{"compound": "InGaC3N6", "space_group": "R3c", "method": "r²SCAN", "remark": "doubtful: it includes the strain energy of another functional's geometry", "energy of mixing from Ga2C3N6 and In2C3N6 in the R-3c structure [meV/atom]": 7.292}